DFT results

| Compound | Space group | Case | Method | Remark | Result |
|---|---|---|---|---|---|
| ZnNa2SiTe4 | I-4 | - | HSE06 | - | calculated band gap 2.42 eV |
| Sn3TiC4 | P3m1 | - | PET-OMAD-S (machine-learned potential) | - | shear modulus (Hill average) 66.10 GPa; Young's modulus (Hill average) 170.9 GPa; elastic constant C11 249.4 GPa; elastic constant C12 99.00 GPa; elastic constant C13 72.20 GPa; elastic constant C33 254.0 GPa |
| Zr3TaN | Pm-3m | - | LDA | - | formation energy -0.82 eV per atom |
| VGeO4 | I-4 | -1% uniaxial strain along [001] | HISS | without LO-TO splitting | highest zone-center phonon 1023 cm⁻¹ |